According to DFT (r2SCAN), orthorhombic SnCoFeMn (space group Pmmm, #47) (remark: doubtful) has a lowest optical-branch frequency at the BZ center (negative for an imaginary mode) of 126.4 cm^-1.